First-principles data

Within r2SCAN, chromium arsenide in P63/mmc is found to have an orbital-resolved DOS at E_F for Cr 3d (eV⁻¹ per Cr atom) of 0.46, an orbital-resolved DOS at E_F for As 4s (eV⁻¹ per As atom) of 0.014 and an orbital-resolved DOS at E_F for As 4p (eV⁻¹ per As atom) of 0.13.

Na3La2US6 in C2/m was studied in r²SCAN shifted to the HSE06 gap, where its long-wavelength refractive index equals 2.39, its high-frequency dielectric constant ε_∞ equals 5.73, its RI at 589 nm equals 2.04, its long-wavelength birefringence equals 0.385, its optical anisotropy Δn (589 nm) equals 0.438 and its lowest photon energy with direct absorption coefficient α_dir ≥ 1 μm⁻¹ equals 1.26 eV.

Within r2SCAN, MgPtCuIn in F-43m is found to have an orbital-resolved DOS at E_F for Pt 5d (eV⁻¹ per Pt atom) of 0.22, an orbital-resolved DOS at E_F for Cu 3d (eV⁻¹ per Cu atom) of 0.073, an orbital-resolved DOS at E_F for In 5s (eV⁻¹ per In atom) of 0.081 and an orbital-resolved DOS at E_F for In 5p (eV⁻¹ per In atom) of 0.45.

Ca2NiIr4P3 in P-4m2 was studied in r2SCAN, where its volume equals 15.9 Å³/atom.

Within r2SCAN, ZrCoRhGa in F-43m is found to have a largest local spin moment inside an integration sphere of 1.46 μ_B.

AgZn8 in I4/mmm was studied in r2SCAN, where its orbital-resolved DOS at E_F for Ag 4d (eV⁻¹ per Ag atom) equals 0.061 and its orbital-resolved DOS at E_F for Zn 3d (eV⁻¹ per Zn atom) equals 0.010.

IrCu3Zn4 in Pmma was studied in r2SCAN, where its spectral reflectance R(λ) at 450 nm equals 54 %, its spectral reflectance R(λ) at 550 nm equals 63 %, its spectral reflectance R(λ) at 633 nm equals 69 % and its spectral reflectance R(λ) at 650 nm equals 70 %.

Within r2SCAN, NaCdAlF6 in Pnma is found to have a single-crystal elastic constant C11 of 102 GPa, a single-crystal elastic constant C12 of 42.5 GPa, a single-crystal elastic constant C13 of 52.1 GPa, a single-crystal elastic constant C22 of 169 GPa, a single-crystal elastic constant C23 of 38.0 GPa and a single-crystal elastic constant C33 of 72.4 GPa.

Ba3Au2Bi2 in C2/m was studied in r²SCAN+rVV10, where its spectral reflectance R(λ) at 450 nm equals 43 %, its spectral reflectance R(λ) at 550 nm equals 37 %, its spectral reflectance R(λ) at 633 nm equals 33 % and its spectral reflectance R(λ) at 650 nm equals 33 %.

ScIrZn in P-62m was studied in r2SCAN, where its hyperbolic bandwidth equals 0.00 eV and its average imaginary part of the interband relative permittivity (800–2500 nm) equals 40.

ordered LaIn0.25Ga0.75 in R-3m was studied in r2SCAN, where its La 5d electron count per atom (filled states) equals 2.2, its lanthanum 5d band centre (filled states only, Fermi level at zero) equals -1.86 eV, its La 4f electron count per atom (filled states) equals 0.2, its lanthanum 4f band centre (filled states only, Fermi level at zero) equals -0.99 eV, its In 5s electron count per atom (filled states) equals 1.2 and its indium 5s band centre (filled states only, Fermi level at zero) equals -5.36 eV.

C18H12O14Yb2 in P-1 was studied in r²SCAN+rVV10, where its single-crystal elastic constant C24 equals 6.7 GPa, its single-crystal elastic constant C25 equals -8.5 GPa, its single-crystal elastic constant C26 equals -8.4 GPa, its single-crystal elastic constant C34 equals 23.5 GPa, its single-crystal elastic constant C35 equals -12.5 GPa and its single-crystal elastic constant C36 equals 9.5 GPa.

Within r2SCAN, CaNiGa3 in Cmcm is found to have a C_abs/V of a small sphere in water (400–700 nm) of 16 μm²/μm³ and a C_abs/V of a small sphere in water (700–1350 nm) of 4.9 μm²/μm³.

Within r2SCAN, SmTb2YN4 in P2/m is found to have a m_e* along b of 0.17 mₑ and an electron mass transverse to that direction of 0.18 mₑ.

CdGeO3 in C2/c was studied in r²SCAN with spin–orbit coupling, where its valence-band spin splitting equals 0.00 meV, its valence-band spin-splitting constant equals 0.00 eV Å, its spin splitting Δ_CB equals 0.00 meV and its conduction-band spin-splitting coefficient α equals 0.00 eV Å.

SrMg2In3 in Cmcm was studied in r2SCAN, where its volume equals 27.7 Å³/atom.